{"compound": "a 3-atom Zn cluster on bare TiN(111), ending in Ti", "system": "lowest flat-lying form", "method": "DFT (PBEsol)", "remark": "the slab's magnetism may be an artefact", "r_min(Zn-Zn) within the cluster [Å]": 2.83, "shortest distance to a surface Ti atom [Å]": 2.53, "overall charge state of the cluster from Bader charge analysis [e]": -1.47, "net Hirshfeld spin moment of the cluster [μ_B]": 0.0, "binding energy of the cluster to the surface, relative to the free cluster in the same frozen geometry (positive if bound) [eV]": 5.68}
{"compound": "clean α-Al2O3(0001) surface with an adsorbed Zn_2 cluster", "system": "lowest-energy flat-lying configuration", "method": "r2SCAN+rVV10", "r_min(Zn-Zn) within the cluster [Å]": 2.44, "shortest distance to a surface O atom [Å]": 2.04, "overall charge state of the cluster from Bader charge analysis [e]": 0.08, "net Hirshfeld spin moment of the cluster [μ_B]": 0.0, "binding energy of the cluster to the surface, relative to the free cluster in the same frozen geometry (positive if bound) [eV]": 1.39}
{"compound": "cluster of 5 Zn atoms on the bare AlN(10-10) surface", "system": "lowest-energy non-flat-lying structure", "method": "r2SCAN+rVV10", "r_min(Zn-Zn) within the cluster [Å]": 2.38, "shortest distance to a surface N atom [Å]": 2.00, "overall charge state of the cluster from Bader charge analysis [e]": 0.06, "net Hirshfeld spin moment of the cluster [μ_B]": 0.0, "binding energy of the cluster to the surface, relative to the free cluster in the same frozen geometry (positive if bound) [eV]": 4.40}
{"compound": "Zn_6 on clean monoclinic HfO2(-111)", "system": "lowest-energy non-flat-lying structure", "method": "r2SCAN+rVV10", "r_min(Zn-Zn) within the cluster [Å]": 2.44, "shortest distance to a surface O atom [Å]": 1.94, "overall charge state of the cluster from Bader charge analysis [e]": 0.31, "net Hirshfeld spin moment of the cluster [μ_B]": 0.0, "binding energy of the cluster to the surface, relative to the free cluster in the same frozen geometry (positive if bound) [eV]": 3.14}
{"compound": "supported Zn_6 cluster on a single layer of WSe2", "system": "lowest-energy non-flat-lying structure", "method": "r2SCAN+rVV10", "r_min(Zn-Zn) within the cluster [Å]": 2.56, "shortest distance to a surface Se atom [Å]": 3.06, "overall charge state of the cluster from Bader charge analysis [e]": 0.26, "net Hirshfeld spin moment of the cluster [μ_B]": 0.0, "binding energy of the cluster to the surface, relative to the free cluster in the same frozen geometry (positive if bound) [eV]": 1.14}
{"compound": "Zn3 cluster on Ru(0001)", "system": "lowest-energy flat-lying configuration", "method": "r2SCAN+rVV10", "remark": "the program warned about an electronic state", "r_min(Zn-Zn) within the cluster [Å]": 2.65, "shortest distance to a surface Ru atom [Å]": 2.58, "overall charge state of the cluster from Bader charge analysis [e]": 0.48, "net Hirshfeld spin moment of the cluster [μ_B]": 0.0, "binding energy of the cluster to the surface, relative to the free cluster in the same frozen geometry (positive if bound) [eV]": 5.93}